Simulation summary

Compound & Symmetry & Method & Result \\
\hline
HfZrTiZn & P4mm & DFT (r2SCAN) & absorption of a small sphere in water (400 to 700 nm) 16 μm²/μm³; absorption of a small sphere in water (700 to 1350 nm) 3.9 μm²/μm³ \\
BaLaAuSi$_3$ & Fmmm & DFT (r2SCAN) & mean Bader charge (Ba) 1.23 e; mean Bader charge (La) 1.48 e; mean Bader charge (Au) -1.18 e; mean Bader charge (Si) -0.51 e \\
lithium selenoindate & R-3m & DFT (r2SCAN) & distance to the next valence band 0.00 eV \\
Sr2AuPaS5 & Cmc21 & r²SCAN+rVV10 & formation energy -1.78 eV/atom \\
Ti$_2$W$_3$As$_4$ & Cm & DFT (r2SCAN) & mean interband ε2 from 800 to 2500 nm 38 \\
Ca$_4$Au$_5$Zn$_3$ & Pm & DFT (r2SCAN) & bulk modulus 69 GPa \\
TlAsO$_2$ & Cc & r²SCAN+rVV10 & mean Bader charge (Tl) 0.74 e; mean Bader charge (As) 1.74 e; mean Bader charge (O) -1.24 e \\
PtAg$_4$Au$_7$ & P-1 & DFT (r2SCAN) & states at the Fermi level 0.24 per eV per atom \\